First-principles data

LDA predicts that the (100) surface of HfO$_{4}$Sn in Cmmm, no. 65 (6.7 Å thick) has an ionisation energy of 7.98 eV.
r²SCAN+D3(BJ) predicts that a 2D sheet of GaS$_{3}$Sb$_{3}$SeTe$_{2}$ (remark: doubtful) has an ionisation energy of 4.98 eV.